Computed values

Formula  Symmetry  Method  Remark  Magnetic moment [μB/atom]
U2Pd2Sn  P4/mbm  GAM  -  1.2
intermetallic CrMoFe  Cmmm  SCAN+rVV10  doubtful  0.6